Calculated properties

Formula; Case; Theory; Remark; Lower estimate of log10 of the relative uptake rate, Cu(111) vs. SiOCH, at T = 150 °C; Lower estimate of log10 of the relative uptake rate, Cu(111) vs. SiOCH, at T = 250 °C; Lower estimate of log10 of the relative uptake rate, Cu(111) vs. SiOCH, at T = 350 °C; Upper end of the range of log10(rate on Cu(111) / rate on SiOCH) for uptake at 150 °C; Upper end of the range of log10(rate on Cu(111) / rate on SiOCH) for uptake at 250 °C; Upper end of the range of log10(rate on Cu(111) / rate on SiOCH) for uptake at 350 °C
bare Cu(111) versus methylated amorphous SiO2 (a model of SiOCH), with 2.8 Si-CH3 and 1.4 OH per nm²; "initial uptake of (ethylcyclopentadienyl)(pyrrolyl)ruthenium after the inhibitor (dimethylamino)trimethylsilane (100 Pa; a full layer wherever it stays), partial pressure of the precursor: 10 Pa"; transition-state theory on rev-vdW-DF2//r²SCAN+rVV10 (no better than guessing on published processes); "this method missed its lab check on sticking probabilities; first steps on ideal surfaces, not a film's selectivity; one patch of a glass that a learned potential made; the limits are for a further step that takes 1 s or no time; the slab may have a lower form; this approach missed its lab check on selectivity; uptake on Cu(111) may be too high; uptake on SiOCH is rough"; 9.7; 7.1; 5.4; 18.8; 9.6; 7.4